Computed values

At the PBEsol level, TiSi3TaC5 (P3m1, #156) shows an electronic DOS in a window of about ±0.4 eV centered on the Fermi energy of 0.201 states/eV per atom.
At the r²SCAN level, neutral Sn on the Pd site (SnPd) in Sn2AuPdLa (P4/nmm, #129) (30-atom cell) shows an electronic DOS in a window of about ±0.4 eV centered on the Fermi energy of 0.378 states/eV per atom.